Simulation summary

SiSn (Sn content 6.25%)/SiGe (Ge content 62.5%) heterostructure, coherently strained to (001)-oriented Si | HSE06+SOC | conduction band step from Si0.9375Sn0.0625 to Si0.375Ge0.625: 0.250 eV | valence band step from Si0.375Ge0.625 to Si0.9375Sn0.0625: -0.403 eV | computed Eg(Si0.9375Sn0.0625): 0.846 eV | computed Eg(Si0.375Ge0.625): 0.693 eV
ZnSe/In0.3125Al0.25Ga0.4375As on Ge(110) | HSE06+SOC (remark: this method failed a lab check: barrier for electrons) | conduction band step from ZnSe to In0.3125Al0.25Ga0.4375As: -0.000833 eV
SiGe (Ge content 21.875%)/SiSn (Sn content 9.375%) heterostructure, coherently strained to (001)-oriented Si0.90625Sn0.09375 | HSE06+SOC | conduction band step from Si0.78125Ge0.21875 to Si0.90625Sn0.09375: 0.0108 eV | valence band step from Si0.90625Sn0.09375 to Si0.78125Ge0.21875: -0.0463 eV | computed Eg(Si0.78125Ge0.21875): 0.888 eV
InAs/InAsP (P content 75%) heterostructure, coherently strained to (110)-oriented In0.625Al0.375As | HSE06+SOC | conduction band step from InAs to InAs0.25P0.75: 0.273 eV | valence band step from InAs0.25P0.75 to InAs: 0.439 eV | computed Eg(InAs): 0.375 eV | computed Eg(InAs0.25P0.75): 1.09 eV
MgZnO (Mg content 18.75%)/ZnO heterostructure, coherently strained to (0001)-oriented Al0.25Ga0.75N | HSE06+SOC | conduction band step from Mg0.1875Zn0.8125O to ZnO: -0.244 eV | computed Eg(Mg0.1875Zn0.8125O): 2.84 eV | computed Eg(ZnO): 2.45 eV
La0.5Y0.5Al0.25Sc0.75O3/K0.5Ag0.5NbO3 on LaAl0.75Sc0.25O3(001) | a dielectric-dependent hybrid+SOC (remark: this method failed a lab check: barrier for electrons) | conduction band step from La0.5Y0.5Al0.25Sc0.75O3 to K0.5Ag0.5NbO3: -3.42 eV
β-Al0.25In0.25Ga1.5O3/β-AlIn0.5Ga0.5O3 heterostructure, coherently strained to (001)-oriented β-AlIn0.5Ga0.5O3 | a dielectric-dependent hybrid+SOC | conduction band step from β-Al0.25In0.25Ga1.5O3 to β-AlIn0.5Ga0.5O3: 0.157 eV | computed Eg(β-Al0.25In0.25Ga1.5O3): 4.93 eV | computed Eg(β-AlIn0.5Ga0.5O3): 5.13 eV
AlP/InGaP (In content 25%) heterostructure, coherently strained to (001)-oriented In0.25Ga0.75P | HSE06+SOC | conduction band step from AlP to In0.25Ga0.75P: 0.632 eV | valence band step from In0.25Ga0.75P to AlP: -0.536 eV | computed Eg(AlP): 2.09 eV | computed Eg(In0.25Ga0.75P): 2.18 eV
GaAsP (P content 68.75%)/Al0.1875Ga0.8125As0.8125P0.1875 heterostructure, coherently strained to (001)-oriented GaAs | HSE06+SOC | conduction band step from GaAs0.3125P0.6875 to Al0.1875Ga0.8125As0.8125P0.1875: 0.0394 eV | valence band step from Al0.1875Ga0.8125As0.8125P0.1875 to GaAs0.3125P0.6875: -0.0118 eV | computed Eg(GaAs0.3125P0.6875): 1.66 eV | computed Eg(Al0.1875Ga0.8125As0.8125P0.1875): 1.68 eV
In0.1875Al0.1875Ga0.625N/GaN heterostructure, coherently strained to (0001)-oriented ZnO | HSE06+SOC | conduction band step from In0.1875Al0.1875Ga0.625N to GaN: 0.216 eV | computed Eg(In0.1875Al0.1875Ga0.625N): 2.85 eV | computed Eg(GaN): 3.04 eV
Hg0.3125Zn0.6875Se0.375Te0.625/Hg0.125Zn0.375Mg0.5S0.125Te0.875 heterostructure, coherently strained to (001)-oriented CdS0.5Te0.5 | HSE06+SOC | conduction band step from Hg0.3125Zn0.6875Se0.375Te0.625 to Hg0.125Zn0.375Mg0.5S0.125Te0.875: 0.691 eV | valence band step from Hg0.125Zn0.375Mg0.5S0.125Te0.875 to Hg0.3125Zn0.6875Se0.375Te0.625: 0.314 eV | computed Eg(Hg0.3125Zn0.6875Se0.375Te0.625): 0.896 eV | computed Eg(Hg0.125Zn0.375Mg0.5S0.125Te0.875): 1.90 eV
Zn0.1875Cd0.8125Te/Zn0.25Cd0.5625Mg0.1875Te on Zn0.125Cd0.875Te(001) | HSE06+SOC | conduction band step from Zn0.1875Cd0.8125Te to Zn0.25Cd0.5625Mg0.1875Te: 0.172 eV | valence band step from Zn0.25Cd0.5625Mg0.1875Te to Zn0.1875Cd0.8125Te: 0.103 eV | computed Eg(Zn0.1875Cd0.8125Te): 1.33 eV | computed Eg(Zn0.25Cd0.5625Mg0.1875Te): 1.60 eV
AlSb/InP heterostructure, coherently strained to (001)-oriented InAs0.6875P0.3125 | HSE06+SOC | conduction band step from AlSb to InP: -0.811 eV | valence band step from InP to AlSb: 0.622 eV | computed Eg(AlSb): 1.32 eV | computed Eg(InP): 1.13 eV
MgS0.8125Te0.1875/CdS0.875Te0.125 on InP(001) | HSE06+SOC | conduction band step from MgS0.8125Te0.1875 to CdS0.875Te0.125: -1.40 eV | valence band step from CdS0.875Te0.125 to MgS0.8125Te0.1875: -0.251 eV | computed Eg(MgS0.8125Te0.1875): 3.28 eV | computed Eg(CdS0.875Te0.125): 1.63 eV
AlAsSb (Sb content 43.75%)/InAlAs (In content 87.5%) heterostructure, coherently strained to (001)-oriented InP | HSE06+SOC | conduction band step from AlAs0.5625Sb0.4375 to In0.875Al0.125As: -0.840 eV | valence band step from In0.875Al0.125As to AlAs0.5625Sb0.4375: -0.113 eV | computed Eg(AlAs0.5625Sb0.4375): 1.55 eV | computed Eg(In0.875Al0.125As): 0.600 eV
La0.5Bi0.5Al0.75Sc0.25O3/LaAlO3 heterostructure, coherently strained to (001)-oriented La0.5Bi0.5Al0.75Sc0.25O3 | a dielectric-dependent hybrid+SOC (remark: this method failed a lab check: barrier for electrons) | conduction band step from La0.5Bi0.5Al0.75Sc0.25O3 to LaAlO3: 1.25 eV